Computed values

formula  symmetry  method  formation enthalpy [eV per atom]
TaCs₅O₄F₂  Amm2  r2SCAN+rVV10  -2.60
Mo₂YLaO₈  I4̄  r2SCAN+U  -2.86
Bi2(AsO5)(OH)  Cm  r²SCAN  -1.28
La2Zn3In3  Pmmm  r²SCAN  -0.35
CsRb2Tl3Cl6  C2/m  r2SCAN+rVV10  -1.72
PuIn₂PbO₈  Cmmm  r²SCAN  -1.84
Ir₄YLa₂Ge₃  P4̄m2  r²SCAN  -0.88
SrLiTeI  R3̄m  r2SCAN+rVV10  -1.67
C₉H₁₀HoNO₉  P1̄  r2SCAN+rVV10  -0.98
TaZn2Ga4  I4/mmm  r²SCAN  -0.11
CuAg₃Cl₄  I4̄2m  r2SCAN+rVV10  -0.60
Fe2(SeO4)3  P21/c  r2SCAN+U  -1.02
K₂Fe(SeO₄)₂·2H₂O  P1̄  r2SCAN+U  -1.32
Rh₂CaGe  P6₃/mmc  r²SCAN  -0.72
Ba₄Te₃Br₂  C2/m  r2SCAN+rVV10  -2.17
Bi₄MgBa₂Li₃  P4̄m2  r2SCAN+rVV10  -0.86